First-principles data

r2SCAN + spin-orbit coupling predicts that holes in Ba2CaWO6 (space group I4/m) has a maximum power factor divided by relaxation time at 300 K of 32 ×10¹⁰ W/(m K² s), a maximum power factor divided by relaxation time at 600 K of 46 ×10¹⁰ W/(m K² s) and a maximum power factor divided by relaxation time at 900 K of 50 ×10¹⁰ W/(m K² s).

r2SCAN+U+rVV10 gives CsW<sub>3</sub>Cl<sub>9</sub> (space group P-3, #147) (at T = 600 K) an upper cut-off frequency enclosing 50% of the integrated spectral thermal conductivity κ(ω) of 21 1/cm and an upper cut-off frequency enclosing 90% of the integrated spectral thermal conductivity κ(ω) of 60 1/cm.

DFT (r2SCAN) gives magnesium thioaluminate (space group Pnma, #62) (at T = 600 K) an upper cut-off frequency enclosing 50% of the integrated spectral thermal conductivity κ(ω) of 73 1/cm and an upper cut-off frequency enclosing 90% of the integrated spectral thermal conductivity κ(ω) of 203 1/cm.

r2SCAN+rVV10 predicts that TlTmTe<sub>2</sub> (space group R-3m, #166) has an average volume per atom of 33.2 Å^3/atom.

r2SCAN+U and HSE06 gives Gd<sub>3</sub>FeO<sub>6</sub> (space group Cmc2<sub>1</sub>, #36) (remark: signs depend on the cell's orientation) a piezo coefficient d15 of 5.2 pC/N, a piezo coefficient d24 of 2.8 pC/N, a piezo coefficient d31 of -0.3 pC/N, a piezo coefficient d32 of -1.2 pC/N and a piezo coefficient d33 of 1.3 pC/N.

r2SCAN+rVV10 predicts that Tl2MnSnTe4 (space group I-42m) (remark: without LO-TO splitting) has a highest Γ-point phonon frequency of 203 1/cm.

DFT (r2SCAN) predicts that La3SnO6 (space group R-3) has a calculated lowest direct bandgap of 2.69 eV and a calculated band gap with SOC of 2.56 eV.

DFT (r2SCAN) predicts that Ga<sub>2</sub>AsS<sub>4</sub> (space group P4/nnc, #126) (remark: has imaginary modes) has an electronic part of the relative permittivity (ε<sub>el</sub>) of 7.08, an index of refraction (n) of 2.66, a double refraction of 0.235, a reflectivity below the band gap of 0.206, an α<sub>el</sub> of 25.2 Å³ per formula unit and a maximum polar-mode LO frequency ω<sub>LO</sub> of 398 1/cm.

r2SCAN+U predicts that ZnNiFeF<sub>6</sub> (space group P4<sub>2</sub>nm, #102) (at T = 300 K) has a κ<sub>lat</sub> (a axis) of 6.9 W/m·K, a b-direction phonon thermal conductivity k<sub>ph</sub> of 6.9 W/m·K and a lattice thermal conductivity along the c axis of 8.3 W/m·K.

HSE06 + spin-orbit coupling predicts that free holes in Ca<sub>2</sub>ZrTiGe<sub>2</sub>O<sub>10</sub> (space group P-1, #2) has a Seebeck coefficient α for a doping density of 1e+18/cm³ at 900 K of 817 μV/K, a Seebeck coefficient α for a doping density of 1e+19/cm³ at 900 K of 619 μV/K, a Seebeck coefficient α for a doping density of 1e+20/cm³ at 900 K of 421 μV/K and a Seebeck coefficient α for a doping density of 1e+21/cm³ at 900 K of 229 μV/K.

PBEsol on HSE06 bands + spin-orbit coupling predicts that CB electrons in bismuth oxyselenide (space group I4/mmm, #139) (remark: The power factor isn't converged with the carriers' mesh of wavevectors) has a μ<sub>drift</sub> (300 K) of 310 cm²/(V s), a 300 K thermoelectric weighted mobility (μ<sub>W</sub>) of 31 cm²/(V s), a carrier diffusion coefficient at 300 K of 8.0 cm²/s, a momentum relaxation time at 300 K of 35 fs, an acoustic-mode share of the electrical resistance to the nearest 5 per cent of 0.00 and a 300 K effective mass for conductivity calculations of 0.20 m_e.

r2SCAN + spin-orbit coupling gives electrons in AgMg2GaSe4 (space group I-42m) a Seebeck coefficient α for a doping density of 1e+18/cm³ at 300 K of -274 μV/K, a Seebeck coefficient α for a doping density of 1e+19/cm³ at 300 K of -108 μV/K and a Seebeck coefficient α for a doping density of 1e+20/cm³ at 300 K of -28 μV/K.

HSE06 + spin-orbit coupling gives free holes in aluminum vanadate (space group P-1, #2) (remark: The holes are so heavy that they may hop rather than move in bands, which the calculation assumes) a Seebeck coefficient α for a doping density of 1e+18/cm³ at 600 K of 750 μV/K, a Seebeck coefficient α for a doping density of 1e+19/cm³ at 600 K of 552 μV/K, a Seebeck coefficient α for a doping density of 1e+20/cm³ at 600 K of 354 μV/K and a Seebeck coefficient α for a doping density of 1e+21/cm³ at 600 K of 155 μV/K.

r2SCAN+rVV10 and r2SCAN gives In<sub>2</sub>TeSe (space group P-6m2, #187) a mean ε<sub>∞</sub> of 8.44.

r2SCAN + spin-orbit coupling gives free holes in Sr<sub>3</sub>CaTe<sub>4</sub> (space group Cmmm, #65) a Seebeck coefficient α for a doping density of 1e+18/cm³ at 600 K of 554 μV/K, a Seebeck coefficient α for a doping density of 1e+19/cm³ at 600 K of 357 μV/K, a Seebeck coefficient α for a doping density of 1e+20/cm³ at 600 K of 173 μV/K and a Seebeck coefficient α for a doping density of 1e+21/cm³ at 600 K of 54 μV/K.

r2SCAN + spin-orbit coupling predicts that electrons in NdCuW2O8 (space group P-1) has a maximum power factor divided by relaxation time at 300 K of 9.2 ×10¹⁰ W/(m K² s), a maximum power factor divided by relaxation time at 600 K of 19 ×10¹⁰ W/(m K² s) and a maximum power factor divided by relaxation time at 900 K of 23 ×10¹⁰ W/(m K² s).

DFT (r2SCAN) predicts that BeZnSi<sub>2</sub>As<sub>4</sub> (space group I-4, #82) (at T = 300 K) has a heat-carrier mean free path (median) of 420 nm, a median group velocity v<sub>g</sub> of the heat carriers of 3.0 km s⁻¹ and a median relaxation time τ of the heat carriers of 140 ps.

r2SCAN + spin-orbit coupling gives Na<sub>2</sub>PtC<sub>2</sub> (space group P-3m1, #164) (remark: The undoped crystal's own electrons and holes change the coefficient by 10 μV/K or more up to 10¹⁹ per cm³ at 300 K, up to 10²⁰ at 600 K and up to 10²⁰ at 900 K, and the second set's often at heavier doping and lower temperature too. Those values, of which some even have their sign reversed, hang on the gap, and on giving electrons and holes the same relaxation time. r2SCAN usually makes a gap too narrow. HSE06 gives these bands a gap of 0.62 eV) a S (undoped, τ ∝ 1/DOS, 300 K) of -303 μV/K, a S (undoped, τ ∝ 1/DOS, 600 K) of -179 μV/K and a S (undoped, τ ∝ 1/DOS, 900 K) of -137 μV/K.

DFT (r2SCAN) predicts that InCr5Se8 (space group Cm) has a spontaneous polarization of 8.3 μC cm⁻², an upper bound on the polarization switching barrier of 1.5 meV/atom, a polar double-well depth (upper bound) of 1.5 meV/atom, an intrinsic coercive field E<sub>c</sub> (upper bound) of 2.1 MV/cm and a nonpolar reference energy per atom above the polar state of 1.5 meV/atom.

DFT (r2SCAN) gives GaAl<sub>2</sub>N<sub>3</sub> (space group Cc, #9) (remark: signs depend on the cell's orientation) an e<sub>11</sub> component of the piezoelectric stress tensor of 0.38 C/m2, an e<sub>12</sub> component of the piezoelectric stress tensor of -0.37 C/m2, an e<sub>13</sub> component of the piezoelectric stress tensor of -0.01 C/m2, an e<sub>15</sub> component of the piezoelectric stress tensor of 0.26 C/m2, an e<sub>24</sub> component of the piezoelectric stress tensor of 0.28 C/m2 and an e<sub>26</sub> component of the piezoelectric stress tensor of -0.37 C/m2.

r2SCAN + spin-orbit coupling predicts that CB electrons in Rh<sub>2</sub>WO<sub>6</sub> (space group P4<sub>2</sub>/mnm, #136) (remark: The undoped crystal's own electrons and holes change the coefficient by 10 μV/K or more up to 10¹⁹ per cm³ at 300 K, up to 10²⁰ at 600 K and up to 10²⁰ at 900 K, and the second set's often at heavier doping and lower temperature too. Those values hang on the gap, and on giving electrons and holes the same relaxation time. r2SCAN usually makes a gap too narrow. HSE06 gives these bands a gap of 1.21 eV) has a maximum power factor divided by relaxation time at 300 K of 6.0 ×10¹⁰ W/(m K² s), a maximum power factor divided by relaxation time at 600 K of 22 ×10¹⁰ W/(m K² s) and a maximum power factor divided by relaxation time at 900 K of 37 ×10¹⁰ W/(m K² s).

r2SCAN+rVV10 gives silicon diselenide (space group P2<sub>1</sub>/c, #14) (at T = 300 K) a κ<sub>lat</sub> (a axis) of 0.95 W/m·K, a b-direction phonon thermal conductivity k<sub>ph</sub> of 2.5 W/m·K and a lattice thermal conductivity along the c axis of 4.0 W/m·K.

r2SCAN+U gives NaMnF4 (space group P21/c) a magnetization M of 0.67 Bohr magnetons per atom.

DFT (r2SCAN) gives TiNb<sub>5</sub>Ir<sub>2</sub> (space group P-4m2, #115) an electrical resistivity at 300 K of 23.0 μΩ cm.